Calculated properties

Formula  Space group  System  Method  Remark  Defect formation enthalpy ΔHf [eV]
MgSiN2  P3m1  neutral Si vacancy, 36-atom cell, from the pure elements  DFT-PBEsol  -  7.46
magnesium zinc oxide Mg₂ZnO₃  P3̄m1  neutral oxygen vacancy defect (VO) (next to 3 Mg and 3 Zn), vs. pure elements, 24 atoms/cell  SevenNet-0 (machine-learned potential)  -  5.73
In₄N₃P  P4̄3m  neutral native indium interstitial (Inᵢ), vs. pure elements, 32 atoms/cell  r2SCAN+D4  -  2.38
ordered Mg₀.₅Cd₀.₅Se  R3m  neutral selenium vacancy defect (VSe) (next to 3 Cd and 1 Mg), vs. pure elements, 28 atoms/cell  DFT-PBE  -  2.76
GaAlSb2  Cm  neutral Sb interstitial, 36-atom cell, from the pure elements  DFT (LDA)  doubtful  2.45
calcium zinc nitride Ca₂ZnN₂  I4/mmm  neutral hydrogen interstitial (Hᵢ), vs. pure elements, 25 atoms/cell  revPBE  doubtful: it includes the strain energy of another functional's geometry  0.47
ordered W₀.₅Mo₀.₅Se₂  P6̄m2  neutral selenium vacancy defect (VSe) (next to 3 Mo), vs. pure elements, 24 atoms/cell  SevenNet-0+D3(BJ) (machine-learned potential)  -  2.98
W₃MoS₄Se₄  Pm  neutral selenium vacancy defect (VSe) (site 1 of 4), vs. pure elements, 24 atoms/cell  DFT (LDA)  doubtful: it includes the strain energy of another functional's geometry  3.11
Al2PAs  P-4m2  neutral As vacancy, 32-atom cell, from the pure elements  PBE+D3(BJ)  doubtful: it includes the strain energy of another functional's geometry  4.08
rock-salt NaCl  Fm-3m  neutral Cl vacancy, 32-atom cell, Na-rich  MACE-MPA-0 (machine-learned potential)  -  -0.16
potassium palladium oxide KPd₂O₃  R3̄m  neutral palladium vacancy defect (VPd) (6-fold site), vs. pure elements, 24 atoms/cell  DFT (LDA)  doubtful: it includes the strain energy of another functional's geometry  2.84
Ti3GeO8  Cm  neutral O vacancy (site 6 of 8), 36-atom cell, from the pure elements  DFT-PBEsol  doubtful: the cell isn't fully relaxed  4.94